Q: What does HSE06 give for an Al atom (bonded to 4 O at 1.73 to 1.83 Å; 2.3 Å from the defect's centre; 2.1 Å into the amorphous Al2O3 from the interface at the Ga face (0001) of GaN) at an O vacancy with added 2 H (charge +4; 1.7 Å into the amorphous Al2O3 from the interface at the Ga face (0001) of GaN) in a stack of Al2O3 on GaN(0001) (remark: one small model of the interface; the glass has partly ordered; includes a wider rearrangement of the stack; the passivant doesn't stay bonded at the defect)?
A: The aluminum partial atomic charge (IAO scheme, ground state) is 1.36 e.